Calculated properties

| formula | space group | system | theory | remark | result | experiment |
|---|---|---|---|---|---|---|
| FeSe$_2$ (iron diselenide) | Pa$\bar{3}$ | - | r2SCAN+rVV10 | - | density 7.48 g cm⁻³; E$_{hull}$ (compound itself excluded from the hull) 26 meV per atom; cohesive energy per atom 3.76 eV atom⁻¹ | density = 7.34 g/cm³ (dzharkenite, pyrite type, from X-ray cell) |
| Rh$_3$V$_2$O$_{10}$ | P4$_2$/mnm | double counting: fixed, bands: pbesol, kelvin: 600 | PBEsol+DMFT at 600 K with a fixed double counting | - | magnetic-ion PDOS normalized to the total DOS at the poorer DMFT gap edge (0 when the gap is absent or determined by a wide band) 0.00 % | - |
| Hf$_2$O$_3$Se | P2$_1$/m | - | r2SCAN+rVV10 | - | volume 14.3 Å^3/atom | - |
| Mn$_9$Te$_2$Cl$_{16}$ | Pnnm | - | r2SCAN+rVV10 | - | density 3.60 g cm⁻³; E$_{hull}$ (compound itself excluded from the hull) 42 meV per atom; cohesive energy per atom 3.60 eV atom⁻¹ | - |
| SnS$_3$ | P2$_1$/m | - | r2SCAN+rVV10 | - | density 3.65 g cm⁻³; E$_{hull}$ (compound itself excluded from the hull) 24 meV per atom; cohesive energy per atom 3.54 eV atom⁻¹ | - |
| MgGaAlSnAs$_4$ | Pc | - | r2SCAN+rVV10 | - | shear elastic modulus 33 GPa; Young modulus 84 GPa | - |
| BeGa$_2$Te$_2$ | P3m1 | - | r2SCAN+rVV10 | - | volume 25.6 Å^3/atom | - |
| WO$_2$ (tungsten dioxide) | Pbcn | - | r2SCAN+U | - | energy gain ΔE of the spin-spiral (SS) state vs. the lowest collinear state 0.0 meV per magnetic atom; magnitude of the spin-spiral wave vector q 0 ° per nm; canting angle from collinear alignment of the spin spiral's closest spins that rotate relative to each other 0.00 °; relative reduction in the energy cost of a spin twist due to competing magnetic couplings 20 % | - |
| Ca$_2$TiSe$_4$ | Pnma | - | DFT-r2SCAN | - | formation energy from the elements -1.81 eV atom⁻¹ | - |
| YInN2 | R-3m | - | r2SCAN+rVV10 | - | volume 13.5 Å^3/atom | - |
| Cr$_2$Mn$_3$SiC | Fd$\bar{3}$m | - | DFT-r2SCAN | - | density 6.13 g cm⁻³; cohesive energy per atom 4.18 eV atom⁻¹; density of states at the Fermi level 0.679 per eV per atom | - |
| GaAl$_2$BN$_4$ | P4$_2$/mmc | - | DFT-r2SCAN | - | computed direct band gap 3.18 eV | - |
| GeSe$_2$S | P2$_1$/c | - | DFT-HSE06 | - | computed energy band gap 2.45 eV | - |
| SiP2N4S | P21 | - | r2SCAN+rVV10 | - | volume 12.8 Å^3/atom | - |
| MnFeAl2 | I-4m2 | - | DFT-r2SCAN | - | density 5.14 g cm⁻³; E$_{hull}$ (compound itself excluded from the hull) 31 meV per atom; cohesive energy per atom 4.03 eV atom⁻¹; density of states at the Fermi level 0.53 per eV per atom | - |
| CoNiAl$_3$ | P$\bar{4}$c2 | - | DFT-r2SCAN | - | volume 13.1 Å^3/atom | - |
| RhGa$_3$P$_2$ | C2/m | - | r2SCAN+rVV10 | - | volume 18.1 Å^3/atom | - |
| MgNi$_5$As$_4$ | P$\bar{3}$m1 | - | r2SCAN+rVV10 | - | formation energy from the elements -0.24 eV atom⁻¹ | - |
| NiFeHTeO$_6$ | Pc | - | r2SCAN+U | - | magnetization M 0.30 μB per atom | - |
| YFe$_2$AlC | Cmcm | - | DFT-r2SCAN | - | formation energy from the elements -0.24 eV atom⁻¹ | - |
| Cu$_2$O(O$_2$)(SeO$_3$) | P$\bar{1}$ | - | r2SCAN+rVV10 | - | formation energy from the elements -0.57 eV atom⁻¹ | - |
| SnWO3 | P4/nmm | - | r2SCAN+rVV10 | the magnetic order is undecided | magnetization M 0.05 μB per atom | - |
| InVO$_4$ (indium vanadate) | Pnc2 | (001) surface | DFT-r2SCAN | may be polar | surface formation energy 0.85 J/m2 | - |
| Pb$_2$Au$_4$O$_8$(O$_2$) | C2/m | - | r2SCAN+rVV10 | - | volume 17.5 Å^3/atom | - |